First-principles data

compound  symmetry  case  method  result
NbO5Ta  P21/m  (010) slab, 3.8 Å film  PBE  calculated smallest direct gap 2.762 eV
NaInSe2  R-3m  Ti substituting for In, 14.3% Ti  r2SCAN  largest spin moment on one atom 0.759 μB